| compound | symmetry | system | functional | result |
|---|---|---|---|---|
| GeSbSe3 | R-3 | -0.5% uniaxial strain parallel to [1-100] | HSE06+D3(BJ) | computed band gap 0.37 eV |
| IrB | P4/nmm | - | DFT-PBEsol | lattice parameter a 2.845 Å; c lattice constant 5.206 Å; density 16.01 g/cm^3; mean nearest-neighbor separation 2.068 Å; smallest separation between any iridium atom and another atom 2.125 Å |
| Li3PSe3S | Cm | - | SevenNet-0 (machine-learned potential) | volume per atom 22.9 Å³/atom |
| V5Zn | Cmmm | constrained to the V5Au lattice | PET-MAD-S 1.6 (machine-learned potential) | lowest optical phonon frequency at Γ (imaginary shown as negative) 105.0 cm^-1 |